Simulation summary

harmonic transition-state theory on optB88-vdW//rev-vdW-DF2 run on Langmuir–Hinshelwood step cyclo[C(CHC)CHCHCHCHCH](a) + O(a) → cyclo[C(CHC)CHCCHCHCH](a) + OH(a) over Ru(0001) (remark: the same calculation in rev-vdW-DF2 missed its lab check on barriers) finished: lg(k_f/s⁻¹) at 200 °C, site-normalised, unit coverages = -5.2, lg(k_f/s⁻¹) at 300 °C, site-normalised, unit coverages = -2.0, lg(k_f/s⁻¹) at 400 °C, site-normalised, unit coverages = 0.3, log₁₀(k_−1/s⁻¹), reverse step, per site with θ = 1 for each reacting adsorbate, T = 300 °C = 6.7
harmonic transition-state theory on rev-vdW-DF2 run on N2H4* → NH2NH* + H* on Mo(110) already carrying 7.1 × 10¹⁴ F adatoms/cm², 1.12 nm² cell (remark: this method missed its lab check on clean surfaces' barriers; the layer rearranges into a higher form than its reference, and a lower one may exist) finished: log10 k_f(200 °C) in s⁻¹ = 5.3, log10 k_f(300 °C) in s⁻¹ = 6.7, log10 k_f(400 °C) in s⁻¹ = 7.7, log₁₀(k_−1/s⁻¹), reverse step, per site with θ = 1 for each reacting adsorbate, T = 300 °C = -0.1
harmonic transition-state theory on r2SCAN+rVV10//rev-vdW-DF2 run on step in which adsorbed CH2CC and adsorbed O react to give adsorbed CHCC and adsorbed OH on Rh(211) (remark: the same calculation in rev-vdW-DF2 missed its lab check on barriers; the slab's lower magnetic state isn't used) finished: lg(k_f/s⁻¹) at 200 °C, site-normalised, unit coverages = 0.5, lg(k_f/s⁻¹) at 300 °C, site-normalised, unit coverages = 2.7, lg(k_f/s⁻¹) at 400 °C, site-normalised, unit coverages = 4.2, log₁₀(k_−1/s⁻¹), reverse step, per site with θ = 1 for each reacting adsorbate, T = 300 °C = 2.9